Calculated properties

Task: estimate the DFT-HSE06 result for W substituting for Hf (W_{Hf}) in monoclinic HfO₂ in #14 (net spin 2 μB at charge -2 and 1 μB at charge -3, in a metastable form at charge -3) (remark: one charge is never the lowest (negative U); the same atoms are lower as another defect; one charge would lose its carrier to a band; from an extrapolated curve; such values missed their lab check).
Answer: relaxation energy (charge -3, from the geometry of charge -2) 0.89 eV and Huang Rhys factor (charge -3, from the geometry of charge -2) 30